First-principles data

Within DFT-r2SCAN, MgZnO2 (Pmc21) with 6.25% of the O sites occupied by F (2.6×10²¹ cm⁻³) (ordered alloy, periodic array of neutral dopants, site beside 2 Mg and 2 Zn, at the undoped r2SCAN lattice, site symmetry m) (remark: not checked against measurements; another form is close in energy, and other methods may prefer it) is found to have an average F nearest-neighbor distance of 2.137 Å, a shortest nearest-neighbour bond length at the fluorine atom of 1.993 Å, a maximum nearest-neighbour distance of F of 2.278 Å, a F displacement from the substitutional site of 0.14 Å, a mean undoped-host bond length at the substitution site of 1.977 Å and an average linear lattice expansion if the cell were free to relax of 0.683 %.